With HSE06 on r2SCAN geometries, we obtain for an H atom (neighbours Zn at 1.63 Å (which has 3 O), Zn at 2.13 Å (3 O), In at 2.16 Å (5 O); nearest O at 2.63 and 2.78 Å) at an O vacancy holding one H (charge 0; as H on metal; the missing O was bonded to 1 In, 1 Ga and 2 Zn; nearest metals Zn at 1.7 Å, In at 2.1 Å, Ga at 2.3 Å, Zn at 2.4 Å and In at 3.4 Å) in amorphous InGaZnO4 (cooled at 270 K/ps) (remark: a learned potential made the glass; it may ionize in a larger cell; this form is never the stable one in HSE06) a s-channel spin population in the atom's projector augmented-wave sphere of 0.034 electrons.
With r²SCAN, we obtain for an In atom (neighbours O at 2.07, 2.10, 2.13, 2.19 and 2.27 Å; nearest metal Zn at 2.98 Å; 4.03 Å from the defect) at an O vacancy (charge +1; the missing O was bonded to 2 In and 2 Zn; nearest metals Zn at 1.8 Å, In at 2.1 Å, Zn at 2.2 Å, In at 2.9 Å and Zn at 3.0 Å) in amorphous oxide of In and Zn in the atomic ratio 1:3 (remark: a learned potential made the glass; it may ionize in a larger cell; this form is never the stable one in HSE06) a s-channel spin population in the atom's projector augmented-wave sphere of 0.002 electrons, a p spin population ρ<sub>p</sub> inside the atom's PAW sphere of 0.001 electrons and a n<sub>d</sub>↑ − n<sub>d</sub>↓ in the atom's PAW sphere of 0.000 electrons.